Computed values

Within r2SCAN, one bromine atom introduced into the amorphous Ru50Ta50 structure (in one cell, at the highest saddle of the easiest endless path, with nearby atoms Ru 2.43, Ta 2.49, Ta 2.50, Ru 2.53, Ta 2.62, Ru 2.70, Ru 2.76 Å away, without zero-point energy) (remark: not checked against measurements; for H in metallic glasses such barriers are mostly above the measured ones; a learned potential made the glass) is found to have a per-atom permeation barrier relative to gaseous Br2 of 4.27 eV.
Within RPBE on rescaled r2SCAN geometries, one hydrogen atom introduced into the amorphous W36Si14N50 structure (averaged over supercells, no ZPE correction) (remark: not checked against measurements; for H in metallic glasses such barriers are mostly above the measured ones; a learned potential made the glass) is found to have a per-atom permeation barrier relative to gaseous H2 of 1.30 eV.
one carbon atom introduced into the amorphous Ti47N33O20 structure (in one cell, at the highest saddle of the easiest endless path, with nearby atoms N 1.83, Ti 1.95, Ti 1.96, Ti 2.11, Ti 2.13 Å away, without zero-point energy) was studied in RPBE on rescaled r2SCAN geometries (remark: not checked against measurements; an unconverged hop may be higher; the chain of hops may not join up in DFT; for H in metallic glasses such barriers are mostly above the measured ones; a learned potential made the glass), where its permeation activation energy E_perm per atom, with bulk diamond as carbon reference equals 3.17 eV.
an extra F atom in amorphous Ir45Ta55 (in one cell, at the highest saddle of the easiest endless path, with nearby atoms Ta 2.04, Ta 2.09, Ta 2.26 Å away, without zero-point energy) was studied in RPBE on rescaled r2SCAN geometries (remark: not checked against measurements; for H in metallic glasses such barriers are mostly above the measured ones; a learned potential made the glass), where its per-atom permeation barrier relative to gaseous F2 equals 0.12 eV and its activation energy of the diffusion coefficient equals 2.44 eV.